a-SiO2 slab with 4.1 surface OH per nm², reaction O-[C3H9Si]* + WF6 → O-WF5* + [C3H9Si]F at a full inhibitor layer of (dimethylamino)trimethylsilane (bound by SiMe3(NMe2) + H* → SiC3H9* + C2H7N; 2.8 per nm²), A = 1.45 nm² per cell / r²SCAN+rVV10 (remark: not checked against measurements; one patch of a glass that a learned potential made; the slab has a lower form) / saddle-point energy relative to the isolated reactants 1.18 eV / energy barrier with respect to the adsorbed state 1.53 eV / energy change of reaction from isolated reactants to adsorbed products -0.36 eV / overall reaction energy, separated reactants to separated products -0.34 eV